First-principles data

## Co (Fm-3m, No. 225), in tension along [110], other stresses relaxed
DFT-r2SCAN results
remark: not checked against measurements; in PBEsol an instability sets in before the peak
nominal tensile strain at the stress maximum: 6.9 %